First-principles data

formula, space group, case, method, remark, E(1+/1−) - E_VBM [eV], E_CBM - E(1+/1−) [eV], E(1−/3−) - E_VBM [eV], E_CBM - E(1−/3−) [eV]
Bi2In4S9, P-3c1, S on Bi's site, HSE, further charges may be stable, 0.77, 1.18, 1.39, 0.56